First-principles data

At the r2SCAN+rVV10 shifted to the HSE06 gap level, potassium lithium niobium selenide (KLi2NbSe4) (I-42m) shows a theoretical absorption onset relative to the band gap of 0.02 eV, a photon energy hν at the 10 per micron onset of direct absorption of 2.67 eV, a direct absorption coefficient at 589 nm of 0.00 per μm and a η_max of an ideal 0.5 μm thick solar cell (direct transitions only) of 14.9 %.
According to r²SCAN, intermetallic V3Cr2Al (P4/mmm) has a reflection dip wavelength λ_dip of 630 nm and a reflectivity at the bottom of the spectral dip of 53 %.